Computed values

According to r²SCAN+rVV10, LiLu2Te3 in Immm has a net magnetic moment μ of 0.0 μB per atom.

According to r2SCAN, LuPdGa2 in Cmcm has a net magnetic moment μ of 0.0 μB per atom.